Computed values

Formula & Symmetry & Functional & Result \\
\hline
ICl3 & P-1 & r2SCAN+D4 & frequency of the lowest-lying optical mode 42 cm-1; maximum phonon frequency ω$_{max}$ at Γ (with NAC) 345 cm-1; total width Δω of the hyperbolic spectral ranges 99 cm-1; frequency of the softest polar mode 188 cm-1 \\
PdP4S5 & P42/mnm & r2SCAN+rVV10 & frequency of the lowest-lying optical mode 21 cm-1; maximum phonon frequency ω$_{max}$ at Γ (with NAC) 500 cm-1 \\
Be$_{4}$NaP$_{3}$ & R$\bar{3}$m & r2SCAN+rVV10 & frequency of the lowest-lying optical mode 117 cm-1; maximum phonon frequency ω$_{max}$ at Γ (with NAC) 688 cm-1; frequency of Na vibrating in phase with its periodic images 172 cm-1 \\
matlockite (lead fluorochloride) & P4/nmm & r2SCAN+rVV10 & frequency of the lowest-lying optical mode 48 cm-1; highest vibrational frequency 359 cm-1 \\
hafnium disulphide & Pa$\bar{3}$ & r2SCAN+rVV10 & frequency of the lowest-lying optical mode -72 cm-1; maximum phonon frequency ω$_{max}$ at Γ (with NAC) 360 cm-1 \\
InZn$_{2}$NaTe$_{4}$ & I$\bar{4}$2m & r2SCAN+rVV10 & frequency of the lowest-lying optical mode 38 cm-1; maximum phonon frequency ω$_{max}$ at Γ (with NAC) 220 cm-1 \\
Be$_{2}$KF$_{5}$ & P321 & r2SCAN+rVV10 & frequency of the lowest-lying optical mode 37 cm-1; maximum phonon frequency ω$_{max}$ at Γ (with NAC) 1058 cm-1; total width Δω of the hyperbolic spectral ranges 384 cm-1; frequency of the softest polar mode 93 cm-1 \\
lead diiodide & R3m & r2SCAN+rVV10 & frequency of the lowest-lying optical mode 58 cm-1; highest vibrational frequency 133 cm-1 \\
NH$_{4}$Na$_{2}$I$_{3}$ & Imm2 & r2SCAN+rVV10 & frequency of the lowest-lying optical mode 26 cm-1; maximum phonon frequency ω$_{max}$ at Γ (with NAC) 3442 cm-1; frequency of Na vibrating in phase with its periodic images 101 cm-1 \\
Rh$_{2}$LaGe$_{7}$ & Cmmm & DFT-r2SCAN & frequency of the lowest-lying optical mode 28 cm-1; highest Γ-point phonon frequency without LO–TO splitting 277 cm-1; frequency of La vibrating in phase with its periodic images 64 cm-1 \\
lithium tetrachloroiodate & P$\bar{1}$ & r2SCAN+D4 & frequency of the lowest-lying optical mode 71 cm-1; maximum phonon frequency ω$_{max}$ at Γ (with NAC) 383 cm-1; total width Δω of the hyperbolic spectral ranges 266 cm-1; frequency of the softest polar mode 71 cm-1 \\
AgYS$_{2}$ & R$\bar{3}$m & r2SCAN+rVV10 & frequency of the lowest-lying optical mode 48 cm-1; maximum phonon frequency ω$_{max}$ at Γ (with NAC) 310 cm-1; frequency of Ag vibrating in phase with its periodic images 49 cm-1 \\
CuCs$_{5}$I$_{4}$ & P4/m & r2SCAN+rVV10 & frequency of the lowest-lying optical mode 35 cm-1; maximum phonon frequency ω$_{max}$ at Γ (with NAC) 92 cm-1; frequency of Cu vibrating in phase with its periodic images 53 cm-1 \\
bismuth selenochloride & Pnma & r2SCAN+rVV10 & frequency of the lowest-lying optical mode 30 cm-1; maximum phonon frequency ω$_{max}$ at Γ (with NAC) 227 cm-1 \\
pyrite-type stannic oxide & - & DFT-r2SCAN & frequency of the lowest-lying optical mode 110 cm-1; width of the negative-permittivity region between 30 and 330 cm⁻¹ 77 cm-1 \\
NbO$_{4}$Cl & Cc & r2SCAN+rVV10 & frequency of the lowest-lying optical mode 37 cm-1; maximum phonon frequency ω$_{max}$ at Γ (with NAC) 940 cm-1; total width Δω of the hyperbolic spectral ranges 661 cm-1; frequency of the softest polar mode 37 cm-1 \\
NiScAs & F$\bar{4}$3m & r2SCAN+rVV10 & frequency of the lowest-lying optical mode 215 cm-1; maximum phonon frequency ω$_{max}$ at Γ (with NAC) 295 cm-1 \\
Pb3TeSe2 & P-3m1 & r2SCAN+rVV10 & frequency of the lowest-lying optical mode 38 cm-1; maximum phonon frequency ω$_{max}$ at Γ (with NAC) 146 cm-1 \\
zirconium trichloride & P$\bar{6}$2m & r2SCAN+D4 & frequency of the lowest-lying optical mode 64 cm-1; maximum phonon frequency ω$_{max}$ at Γ (with NAC) 352 cm-1; total width Δω of the hyperbolic spectral ranges 60 cm-1; frequency of the softest polar mode 103 cm-1 \\
BaNb2O6 & C2/m & r2SCAN+rVV10 & frequency of the lowest-lying optical mode 55 cm-1; maximum phonon frequency ω$_{max}$ at Γ (with NAC) 916 cm-1; total width Δω of the hyperbolic spectral ranges 663 cm-1 \\
LiKSe & P6$_{3}$/mmc & r2SCAN+rVV10 & frequency of the lowest-lying optical mode 73 cm-1; maximum phonon frequency ω$_{max}$ at Γ (with NAC) 410 cm-1; total width Δω of the hyperbolic spectral ranges 91 cm-1 \\
Lu$_{2}$AsO$_{4}$N$_{3}$ & P$\bar{1}$ & r2SCAN+rVV10 & frequency of the lowest-lying optical mode 57 cm-1; maximum phonon frequency ω$_{max}$ at Γ (with NAC) 2293 cm-1; total width Δω of the hyperbolic spectral ranges 543 cm-1; frequency of the softest polar mode 81 cm-1 \\
LiCu$_{5}$BeBF$_{16}$ & P1 & PBEsol+U & frequency of the lowest-lying optical mode 76 cm-1; maximum phonon frequency ω$_{max}$ at Γ (with NAC) 1149 cm-1; total width Δω of the hyperbolic spectral ranges 502 cm-1; frequency of the softest polar mode 84 cm-1 \\
Al$_{2}$NaKSe$_{4}$ & P4/mcc & r2SCAN+rVV10 & frequency of the lowest-lying optical mode 60 cm-1; maximum phonon frequency ω$_{max}$ at Γ (with NAC) 436 cm-1; frequency of Na vibrating in phase with its periodic images 110 cm-1 \\